formula & system & theory & remark & specific resistance added to the clean boundary's [fΩ m²] & specific resistance [fΩ m²] & mean electron reflection probability [%] & Landauer conductance per area [×10¹⁵ S/m²] \\
\hline
substitutional W on the Ru site at the Σ7(321)[$\bar{1}$11] symmetric tilt grain boundary in CsCl-type RuAl & 1.0 solute atoms per nm² & PBEsol + Landauer transport & the same calculation in r2SCAN missed its lab check on pure metals' clean boundaries; may not be converged & 0 & 1.07 & 59.3 & 0.5563 \\